Computed values

Compound	Space group	System	Method	Remark	Result
alpha-cristobalite SiO2 (101) surface carrying 4.9 × 10¹⁴ single silanols/cm²	-	band of the twist of CH2 bonded to C and N (mixed with the rock of CH3 bonded to C; wag of CH2 bonded to C and N; 6 modes per cell) at the reacting site after the step O-H* + Hf(NEt2)4 → O-Hf(NEt2)3* + HNEt2, 1.6 nm² surface cell	rev-vdW-DF2	such values missed their lab check in r2SCAN+rVV10; the product may have lower forms	intensity-weighted band centre (harmonic) 1280 cm-1
TiSi2	Fddd	free-standing 3.1 nm thick (111) film, with a the shortest axis and c the longest, 50 atomic layers, both faces Si-terminated and cut 0.28 Å above the next Si layer, 300 K, current along [10-1]	DFT (r2SCAN)	not checked against measurements; partly reconstructed from the ideal cut	ballistic-limit G/W (chemical potential shift Δμ = -0.2 eV) 19.4 G₀/nm; ballistic-limit G/W (chemical potential shift Δμ = -0.1 eV) 19.0 G₀/nm; ballistic-limit G/W (chemical potential shift Δμ = +0.1 eV) 15.6 G₀/nm; ballistic-limit G/W (chemical potential shift Δμ = +0.2 eV) 14.3 G₀/nm